DFT results

h-BN, O(N)-O(N) pair, at the measured lattice, charge -1, spin 1/2, about C1 symmetry, nucleus: N with 3 B at 1.40 to 1.45 Å, 2.39 Å from the atom with the most spin / DFT-HSE06 / principal ¹⁴N hyperfine value (smallest in size) -0.40 MHz / principal ¹⁴N hyperfine value (middle in size) -0.52 MHz / principal ¹⁴N hyperfine value (largest in size) 3.55 MHz / core-polarization part of the isotropic ¹⁴N hyperfine coupling -0.68 MHz
wurtzite AlN (space group P63mc), Be(Al)-S(N) pair, charge +1, spin 1/2, about Cs symmetry, nucleus: N with 3 Al at 1.90 Å, with the most spin / DFT-HSE06 / principal ¹⁴N hyperfine value (smallest in size) -12.6 MHz / principal ¹⁴N hyperfine value (middle in size) -12.6 MHz / principal ¹⁴N hyperfine value (largest in size) 92.1 MHz / core-polarization part of the isotropic ¹⁴N hyperfine coupling -34.7 MHz